Computed values

(0001) MnPt₂Ni₉ surface (P3̄m1), 6.2 Å film by GGA-PBEsol => net moment 0.87 μB/atom
Au₇Ag₃Sn₂ (P2/m) by r2SCAN meta-GGA => lattice constant a 4.006 Å, lattice constant b 4.094 Å, lattice constant c 14.65 Å